Task: estimate the PET-MAD (a learned potential) result for O hopping along O-Si⁴⁺-O at a Si(001)/SiO2 interface, model B (around 30: Si-O-Si 153° and 157°).
Answer: energy difference for the hop (final minus initial) 0.276 eV and energy barrier for the hop 0.791 eV

Task: estimate the PET-MAD (a learned potential) result for the Si diffusion step along Si⁰–Si³⁺–O in SiO₂/Si(110) interface model A (entry 1, d(Si–Si) = 2.33 Å, ∠Si–O–Si = 125°) at strain ε = -0.1%.
Answer: energy difference for the hop (final minus initial) -1.25 eV and energy barrier for the hop 0.0911 eV

Q: What does PET-MAD (a learned potential) give for P hopping along O-Si⁴⁺-O in amorphous SiO2, model A (around 5: Si-O-Si 119° and 156°) with charge +1?
A: The energy difference for the hop (final minus initial) is 0.747 eV and the energy barrier for the hop is 1.81 eV.

Q: What does PET-MAD (a learned potential) give for the Si⁴⁺–O–Si⁴⁺ diffusion path of sulfur across site 1 (Si–O–Si = 119°) in a-SiO₂ structure A?
A: The energy difference for the hop (final minus initial) is -0.0225 eV and the energy barrier for the hop is 0.732 eV.

Task: estimate the HSE06 (VASP, on a learned potential's structure) result for Ge diffusion along Si⁴⁺–O–Si⁴⁺ in a-SiO₂ (model G, site 29, ∠Si–O–Si = 133°) at ε = +8.0%.
Answer: energy difference for the hop (final minus initial) 0.128 eV and energy barrier for the hop 1.43 eV

Task: estimate the PET-MAD (a learned potential) result for Be migration along the O–Ge–O pathway (Ge substituted for Si⁴⁺) at the Si(110)/SiO₂ interface (model B, around site 23, Si–O–Si angles of 139° and 128°).
Answer: energy difference for the hop (final minus initial) -0.714 eV and energy barrier for the hop 0.545 eV

Q: What does PET-MAD (a learned potential) give for C migration along O-Si⁴⁺-O at the Si(001)/SiO₂ interface under -3.0% strain (model B, around site 1, Si-O-Si angles 123° and 150°)?
A: The energy difference for the hop (final minus initial) is -0.496 eV and the energy barrier for the hop is 1.33 eV.

Q: What does PET-MAD (a learned potential) give for B hopping along C(for Si⁰)-Si³⁺-O at a Si(110)/SiO2 interface, model A (entry 34: Si-Si 2.42 Å, Si-O-Si 143°) at -1.2% strain with charge +1?
A: The energy difference for the hop (final minus initial) is 1.81 eV and the energy barrier for the hop is 2.79 eV.